Calculations on the neutral Va_Cu defect (site 1 of 3) in tetragonal Y₂AuCu₄Ga₃ in P-4m2 (cell size N_atoms = 30) with PBEsol yield a DOS within ~0.4 eV of EF of 0.554 states/eV per atom. With HSE06, we obtain for monoclinic Nb₁₀LiGa₇ in Cm (two widely spaced dopants) a DOS within ~0.4 eV of EF of 0.396 states/eV per atom. Calculations on orthorhombic SrAuZn₂Ge in Fmm2 with PBEsol+SOC yield a DOS within ~0.4 eV of EF of 0.322 states/eV per atom. With r2SCAN, we obtain for orthorhombic TaTi₃C₄ in Cmmm a DOS within ~0.4 eV of EF of 0.220 states/eV per atom. Calculations on tetragonal TaRh₂ in I4₁/amd with r2SCAN+SOC yield a DOS within ~0.4 eV of EF of 0.529 states/eV per atom. Calculations on the Hg_In defect in orthorhombic In₂AlN₂As in Imm2 (1 in every 10 substituted) with r2SCAN yield a DOS within ~0.4 eV of EF of 0.086 states/eV per atom. Calculations on the Ni_Cr defect in cubic CrIr₇ in Fm-3m (1 in every 4 substituted) with r2SCAN (remark: doubtful) yield a DOS within ~0.4 eV of EF of 0.821 states/eV per atom, a DOS spin polarization near EF of 14.86 %, a total spin moment per cell of 4.561 μB and a maximum atom-resolved spin moment of 2.687 μB. Calculations on tetragonal SrMg₂PtIn in I4mm with r2SCAN+SOC yield a DOS within ~0.4 eV of EF of 0.500 states/eV per atom. With HSE06, we obtain for ZrTiTa2N4 in Pmm2 a DOS within ~0.4 eV of EF of 0.268 states/eV per atom. With PBEsol, we obtain for the Au_Ir defect (next to 9 Ir and 3 Ni) in trigonal Ir₃Co₅Ni₂ in P3m1 (16.7% Au-doped) a DOS within ~0.4 eV of EF of 1.163 states/eV per atom and a maximum atom-resolved spin moment of 1.819 μB. With SOGGA11, we obtain for Bi substituting for Ge in Ni5CuGe2 in Pbam (1 in 8) a DOS within ~0.4 eV of EF of 0.572 states/eV per atom. Calculations on Fe2PtNi in I4/mmm with HSE06 yield a DOS within ~0.4 eV of EF of 0.421 states/eV per atom, a DOS spin polarization near EF of -58.70 % and a maximum atom-resolved spin moment of 3.340 μB.